First-principles data

At the r2SCAN-D4//ωB97X-D3(BJ) level, the prereaction complex for the ligand exchange MoH₂Cl₂(g) + BH₃(g) → MoH₃Cl(g) + BH₂Cl(g) (triplet multiplicity) (remark: not checked against measurements) shows an enthalpy relative to the separated reactants at 298 K of -171.6 kJ/mol.
At the PBE0-D3(BJ)//ωB97X-D3(BJ) level, the reactant complex of the gas-phase ligand exchange Cu(iPr-amd) + BCl3 → CuCl + BCl2N(C(CH3)(NCH(CH3)2))(CH(CH3)2) (singlet; iPr-amd: N,N'-diisopropylacetamidinate) (remark: not checked against measurements) shows an enthalpy relative to the separated reactants at 298 K of -109.7 kJ/mol.
According to PBE0-D3(BJ)//ωB97X-D3(BJ), the pre-reactive complex for the oxidative addition reaction Ru(PF₃)₄ + HCl → RuHCl(PF₃)₄ in the gas phase (spin singlet) (remark: not checked against measurements) has an enthalpy relative to the separated reactants at 298 K of -47.5 kJ/mol.
At the PBE0-D3(BJ)//ωB97X-D3(BJ) level, an intermediate formed when ReF₆ undergoes gas-phase ligand exchange with AlCl₃ to yield ReClF₅ and AlCl₂F (spin doublet, holding both the reactant bond and the product bond) (remark: not checked against measurements; strong spin-orbit coupling is left out) shows an enthalpy relative to the separated reactants at 298 K of -25.5 kJ/mol.